Calculated properties

With TPSS, we obtain for YScP2O8 (I-4m2) (remark: doubtful: it includes the strain energy of another functional's geometry) a mixing enthalpy with respect to I41/amd ScPO4 and I41/amd YPO4 of 18.94 meV/atom.